HSE06 gives C20H8F10O4 (space group P-1) a calculated minimum vertical gap between the valence and conduction bands of 3.44 eV and a calculated E_gap with SO coupling of 3.25 eV.

r²SCAN+rVV10 predicts that Ca4PSe2Br (space group P2/m) has a calculated minimum vertical gap between the valence and conduction bands of 1.16 eV.

HSE06 gives FePaOsO6 (space group C2/c) a calculated minimum vertical gap between the valence and conduction bands of 2.53 eV.

HSE06 predicts that Cs3Hg2F9 (space group P-3m1) has a calculated minimum vertical gap between the valence and conduction bands of 0.47 eV and a calculated E_gap with SO coupling of 0.47 eV.